Simulation summary

Rb₄La₃CeSe₈ (R-3m, no. 166) by r²SCAN+rVV10 -> Ce atomic magnetic moment μ(Ce) 1.02 μ_B
Ca₆Si₂Sb (Immm, no. 71) by r2SCAN meta-GGA -> mean Ca Bader volume 17.8 Å³, mean Si Bader volume 38.9 Å³, mean Sb Bader volume 60.2 Å³
EuZn₂P₂ (P-3m1, no. 164) by r2SCAN meta-GGA -> europium 5d occupation number per atom 1.7, europium 4f occupation number per atom 6.9, occupied Eu 4f band centre relative to E_F -0.37 eV, zinc 3d occupation number per atom 10, occupied Zn 3d band centre relative to E_F -8.15 eV, phosphorus 3p occupation number per atom 4.4
Cs₂AtBr₇ (I4/mmm, no. 139) by r²SCAN+rVV10 -> VB1–VB2 splitting 0.30 eV
C3H11ClNOP (P-1) by r²SCAN+rVV10 -> B/G ratio 2.69, speed of sound (longitudinal) 4.14 km s⁻¹, v_t 2.06 km s⁻¹, Debye-averaged speed of sound 2.31 km s⁻¹, Debye characteristic temperature 324 K, κ_min 1.0 W/m-K
TlSb (C2/m) by r²SCAN+rVV10 -> DOS at the Fermi level 0.30 per eV per atom
MgV₂O₆ (Amm2, no. 38) by r2SCAN meta-GGA -> B/G ratio 3.21, speed of sound (longitudinal) 5.87 km s⁻¹, v_t 2.76 km s⁻¹, Debye-averaged speed of sound 3.10 km s⁻¹, Debye characteristic temperature 376 K, κ_min 1.0 W/m-K
Zn₂NiSbO₆ (P2₁/m, no. 11) by r²SCAN+U shifted to the HSE06 gap -> n(589 nm) at 18° from c 2.20, n_b(589 nm) 3.09, refractive index at 589 nm for light polarized at 22° to a 3.87
AgPdP₂O₇ (C2, no. 5) by r2SCAN meta-GGA -> ⟨q_Bader⟩(Ag) 1.02 e, ⟨q_Bader⟩(Pd) 1.34 e, ⟨q_Bader⟩(P) 3.87 e, ⟨q_Bader⟩(O) -1.44 e
LaScPt₂Zn (I-4m2, no. 119) by r2SCAN meta-GGA -> platinum 5d occupation number per atom 9.0, occupied Pt 5d band centre relative to E_F -3.64 eV, zinc 3d occupation number per atom 10, occupied Zn 3d band centre relative to E_F -7.36 eV
ScRhAu₂ (I-4m2, no. 119) by r2SCAN meta-GGA -> ΔE_f -0.67 eV/atom
C-type CrP₃O₉ by HSE06 hybrid DFT -> computed smallest valence-to-conduction band separation at the same k-point 5.21 eV
ScRuAl (Imma) by r2SCAN meta-GGA -> atomic volume 16.6 Å^3/atom
K₃Cr(PO₄)₂ (C2/m, no. 12) by r²SCAN+U -> computed VBM–CBM gap 3.42 eV
C₁₄H₁₈CuN₄O₁₄ (P-1, no. 2) by r²SCAN+rVV10 -> hole effective mass m_h* at 4° to the [1−10] axis 25 mₑ
ScRuSi₂ (Pnma, no. 62) by r2SCAN meta-GGA -> Sc 3d projected DOS at the Fermi level (states/eV per Sc atom) 0.65, Ru 4d projected DOS at the Fermi level (states/eV per Ru atom) 0.78, Si 3p projected DOS at the Fermi level (states/eV per Si atom) 0.22
Fr₂ThF₆ (Immm, no. 71) by r2SCAN meta-GGA -> ΔE_f -3.80 eV/atom
Rb2CeBr4Cl2 (C2/m) by r²SCAN+rVV10 -> Br-site V_zz 7.67 ×10²¹ V/m², EFG asymmetry (Br) 0.48, Br quadrupolar coupling constant C_Q (absolute value) 57.3 MHz, highest ν_NQR(Br) 29.7 MHz, Cl-site V_zz 3.33 ×10²¹ V/m², EFG asymmetry (Cl) 0.70
Na3LiCuTeO6 (C2) by r2SCAN meta-GGA -> Cu atomic magnetic moment μ(Cu) 0.67 μ_B
YMgCu₂ (Amm2, no. 38) by r2SCAN meta-GGA -> Y 4d projected DOS at the Fermi level (states/eV per Y atom) 1.27, Cu 3d projected DOS at the Fermi level (states/eV per Cu atom) 0.11
BaGeSb (P-6m2, no. 187) by r²SCAN+rVV10 -> antimony 5s occupation number per atom 1.7, occupied Sb 5s band centre relative to E_F -9.35 eV, antimony 5p occupation number per atom 3.8, occupied Sb 5p band centre relative to E_F -2.91 eV
C4H8CoO7 (P-1) by r²SCAN+U+rVV10 -> magnetic polarization J 0.19 T
ordered Zr₀.₅Ti₀.₅F₃ (R-3m, no. 166) by r²SCAN+U -> zirconium 4d occupation number per atom 1.5, DOS-weighted average of E − E_VBM over occupied Zr 4d states -8.25 eV, titanium 3d occupation number per atom 2.3, DOS-weighted average of E − E_VBM over occupied Ti 3d states -1.32 eV, fluorine 2p occupation number per atom 5.6, DOS-weighted average of E − E_VBM over occupied F 2p states -7.30 eV
C₁₂H₁₇NO₆ (P2₁, no. 4) by r²SCAN+rVV10 -> nitrogen 2p occupation number per atom 4.0, DOS-weighted average of E − E_VBM over occupied N 2p states -6.97 eV